DFT results

* a 3-atom Mn cluster on Si(111), with one H on each top Si atom, lowest form found, including any reaction with the surface: DFT-PBEsol (remark: the same calculation in r2SCAN+rVV10 missed its lab check; it reacts with the surface, and a lower structure may well be missing; its magnetic state differs between methods) binding energy per atom against free atoms (positive if bound) 2.78 eV
* NiSi₂ [Fm-3m], Mo diffusing by the vacancy mechanism, Ni-site species + V_Ni pair, chemical-potential range cut off by elemental precipitation or spontaneous vacancies, stability against other compounds not imposed: optB86b-vdW on r²SCAN geometries (remark: the same calculation in r2SCAN missed its lab check; an upper bound; diffusion in real samples may be far faster) activation energy of diffusion with equilibrium vacancies (Ni-rich) 4.77 eV, activation energy of diffusion with equilibrium vacancies (Si-rich) 3.79 eV